Calculated properties

crystal & space group & method & result & measured \\
\hline
VZrN2 & P-3m1 & DFT (PBE) & D(E) averaged from about 0.2 eV below to about 0.2 eV above EF 0.610 states/eV per atom; mean carrier speed at the Fermi energy 2.923 10⁵ m/s; spin polarization near EF 13.09 %; maximum local spin moment 0.643 Bohr magnetons & - \\
HgBa2Ca2Cu3O8 & P4/mmm & DFT (PBEsol) & unit-cell parameter a 3.836 Å; lattice constant c 15.87 Å; ρ 6.213 g/cc; mean nearest-neighbour distance 2.098 Å & a = 3.85, c = 15.816 Å (HBCCO-1223, 298 K, partly Tl-substituted, excess oxygen, neutron diffraction) \\